{"compound": "ordered GeS0.5Se0.5Te", "space_group": "P3m1, #156", "method": "HSEsol", "mean density of states in a window of roughly ±0.2 eV centred on EF [states/eV per atom]": 0.587}